Calculated properties

Q: What does HSE06 hybrid DFT give for an N vacancy with added H near the interface of pseudomorphic Al0.25Ga0.75N on GaN(0001) (at a depth of 1.6 Å in GaN, measured from interface 1 between its Ga face (0001) and Al₀.₂₅Ga₀.₇₅N) (remark: one site in one model; its depth differs with its charge; this method missed its lab check)?
A: The isotropic Ga-69 hyperfine coupling of the atom with the most spin (charge state +1) is 809.0 MHz.

Task: estimate the HSE06 hybrid DFT result for an N vacancy with added 2 H near the interface of SiO2 on GaN(1-100) (0.5 Å into the GaN from interface 1) (remark: one site in one model; the defect moves or rebonds away from this site; this method missed its lab check).
Answer: isotropic Ga-69 hyperfine coupling of the atom with the most spin (charge state 0) 3964.0 MHz

Q: What does HSE06 hybrid DFT give for near-interfacial V_O in an amorphous SiO₂/InGaZnO₄ bilayer, both layers amorphous (site with 1 Ga and 2 In neighbors in amorphous InGaZnO₄, 1.3 Å away from interface 1) (remark: one site in one model; this method missed its lab check)?
A: The isotropic Ga-69 hyperfine coupling of the atom with the most spin (charge state +1) is 1110.3 MHz.

Task: estimate the HSE06 hybrid DFT result for interstitial H near the interface of amorphous Al2O3 on amorphous InGaZnO4 (0.1 Å into the amorphous Al2O3 from interface 2, bonded to 1 O at charge +1, bonded to 1 Ga at charge -1) (remark: one site in one model; the H stays a proton, with its electrons on the stack's own atoms; this method missed its lab check).
Answer: isotropic Ga-69 hyperfine coupling of the atom with the most spin (charge state 0) 3041.5 MHz